DFT results

V8NiPd2Pt (space group C2/m); DFT-HSE06; atomic volume: 13.2 A^3/atom
Y<sub>4</sub>CS<sub>2</sub> (space group Cmmm, #65); SevenNet-l3i5 (machine-learned potential); atomic volume: 23.5 A^3/atom
HfZrAs<sub>2</sub>S<sub>2</sub> (space group Imm2, #44); PET-MAD-S 1.6 (machine-learned potential); atomic volume: 19.3 A^3/atom
Hf<sub>4</sub>Sn<sub>2</sub>Bi<sub>3</sub>Sb<sub>3</sub> (space group Fmm2, #42); DFT-HSE06; atomic volume: 24.8 A^3/atom